Simulation summary

Task: estimate the PBEsol+DMFT result for RuO2 [P42/mnm].
Answer: largest lasting magnetic moment of any d shell in the paramagnetic regime 0.680 μ_B and max. d-shell μ_inst 1.673 μ_B

Task: estimate the HLE17 result for orthorhombic Co₆CuPd [Pmm2, no. 25].
Answer: net spin moment 1.30 Bohr magnetons per atom

Task: estimate the GGA-PBEsol result for the (111) cubic Ti₂Co₆B surface [Fm3̄m, no. 225] (12.5 Å film).
Answer: work function Φ 5.23 eV

Q: What does DD-RSH-CAM give for Sb substituting for As in orthorhombic InAsS₃ [Pnma, no. 62] (1 in 8)?
A: The calculated largest energy gap near the Fermi level is 1.736 eV and the calculated energy separation between the highest filled and lowest empty states is 1.736 eV.

Q: What does HSE give for I substituting for Se (site 2 of 3) in β-gallium(III) selenide [Cc, no. 9] (1 in 30) (remark: doubtful: it includes the strain energy of another functional's geometry)?
A: The substitution energy E_sub is 2.17 eV.

Task: estimate the HSE06+D3(BJ) result for a neutral Se vacancy (site 2 of 4) in monoclinic InGa₇Se₄S₄ [Pm, no. 6] (32-atom cell).
Answer: calculated largest energy gap near the Fermi level 0.886 eV and calculated energy separation between the highest filled and lowest empty states 0.886 eV

Task: estimate the MACE-MPA-0 (machine-learned potential) result for tetragonal Ca₂TiGeO₆ [I4/m, no. 87].
Answer: mean atomic volume 11.1 Å³ per atom

Task: estimate the r²SCAN result for the neutral Ti self-interstitial in monoclinic Ti₃SiO₈ [Cm, no. 8] (36-atom cell).
Answer: total spin moment per cell 2 μ_B and largest single-site spin moment (m_max) 0.939 μ_B

Task: estimate the HSE result for tetragonal Sn₄PSe₃ [I4/mmm, no. 139] (remark: doubtful: it includes the strain energy of another functional's geometry).
Answer: heat of formation -0.24 eV/atom

Task: estimate the HSE result for a neutral S-on-Pb antisite (site 1 of 3) in Pb5SnS6 [C2/m] (36-atom cell, from the pure elements) (remark: doubtful: it includes the strain energy of another functional's geometry).
Answer: energy of formation 1.73 eV

Task: estimate the GGA-PBEsol result for the (100) surface of HfAg3 [P4/nmm] (6.4 Å film).
Answer: DOS near E_F (about ±0.2 eV) 0.623 states/eV per atom

Q: What does PET-OMat-S (machine-learned potential) give for the (110) orthorhombic HfZn₂Ga₂ surface [Cmcm, no. 63] (7.6 Å film)?
A: The E_surf is 1.31 J m⁻².